Ni₂Ga₃ (space group P3̄m1, trigonal), (022̄1) slab, without spin polarization by r²SCAN -> surface energy γ 1.51 J/m²
HfPtZn (space group Pnma, orthorhombic), (102) slab by r²SCAN -> surface energy γ 1.69 J/m²
PdSnSe2 (space group Pmn21), (101) surface by RPBE -> surface energy γ 0.11 J/m²
Zn3TeSe2 (space group P3m1), (11-21) surface by r²SCAN+rVV10 -> surface energy γ 0.63 J/m²
Hf₂CoCuSn₂ (space group I4̄2d, tetragonal), (213) slab, without spin polarization by r²SCAN (remark: may be polar) -> surface energy γ 2.02 J/m²
ErTiGe (space group P4/nmm, tetragonal), (001) slab by r²SCAN -> surface energy γ 0.88 J/m²
Ba₁₅PbCu₃₂O₃₂ (space group I4̄m2, tetragonal), (103) slab by r²SCAN -> surface energy γ 0.71 J/m²
Fe₃Al₂Ge (space group P6₃/mmc, hexagonal), (202̄3) slab by r²SCAN -> surface energy γ 1.65 J/m²